With HISS, we obtain for a carbon dopant on an oxygen site in rutile tin dioxide (P4₂/mnm) (M_tot = 1 μ_B at q = +5, M_tot = 0 μ_B at q = +4, metastable state at q = +4) (remark: it has rearranged away from the named sites; one charge is never the lowest (negative U); the same atoms are lower as another defect; an unsure charge correction; this method missed its lab check) an ε(+4/+5) − Ev of 2.07 eV and an Ec − ε(+4/+5) of 1.98 eV. Calculations on antipolar orthorhombic (Pbca) HfO₂ co-doped with 6.25 cat.% Sc and 6.25 cat.% V (cell and ions relaxed to zero stress, single Hf₂₈Sc₂V₂O₆₄ SQS cell) with r2SCAN meta-GGA (remark: not checked against measurements) yield a shortest pseudocubic lattice parameter of 4.978 Å, an intermediate axis length of the pseudocubic unit cell of 5.045 Å and a max(apc, bpc, cpc) of 5.204 Å.